{"compound": "bare In0.5Ga0.5As(110) slab", "system": "recoil ejection of In from the surface, cell 1.46 nm², 0 K, In lying 0.71 Å below the highest atom (3 In-As bonds to the surface) recoiling with 9.646 eV at 50° from the outward normal, azimuth random and open, single trajectory", "method": "r²SCAN molecular dynamics", "remark": "may be off, as the trajectory didn't conserve energy well", "In rise (t = 164.8 fs) [angstrom]": 3.52, "In rise (t = 193.19 fs) [angstrom]": 4.01, "In rise (t = 228.95 fs) [angstrom]": 4.53, "In rise (t = 269.92 fs) [angstrom]": 5.02}